Calculated properties

| crystal | space group | system | method | formation energy [eV atom⁻¹] |
|---|---|---|---|---|
| Sr-Pt-In compound SrPtIn4 | Cmcm, #63 | - | r2SCAN+rVV10 | -0.6 |
| Ni14Pd2Si16B | P1, #1 | spin-restricted | r²SCAN | -0.4 |
| Mg-Cu-Au compound Mg3CuAu4 | P4/mmm, #123 | - | r²SCAN | -0.5 |
| erbium chromium fluoride (ErCrF6) | P312, #149 | - | r2SCAN+U | -3.7 |
| ZnSbO2Cl | P21/m | - | r2SCAN+rVV10 | -1.5 |
| cerium cobalt silicide (CeCoSi) | P4/nmm, #129 | - | r²SCAN | -0.6 |
| barium arsenide (BaAs2) | Pc, #7 | - | r²SCAN | -1.0 |
| potassium copper niobium selenide (KCu2NbSe4) | Ama2, #40 | - | r²SCAN | -0.9 |
| Sc-Mg-Ir compound Sc3MgIr4 | R-3m, #166 | - | r²SCAN | -1.0 |
| chromium boride (Cr3B2) | P4/mbm, #127 | - | r²SCAN | -0.3 |
| Ba2BiNbO6 | R-3 | - | r²SCAN | -2.7 |
| GdNi9In2 | P4/mbm | - | r²SCAN | -0.2 |